At the r2SCAN+SOC level, K₂PtSeS (#15) shows an energy of mixing from K2PtSe2 and K2PtS2 in the Immm structure of 7.676 meV/atom. According to HSE06, K₄Pt₂Se₃S (#5) (remark: doubtful: it includes the strain energy of another functional's geometry) has an energy of mixing from K2PtSe2 and K2PtS2 in the Immm structure of 4.507 meV/atom.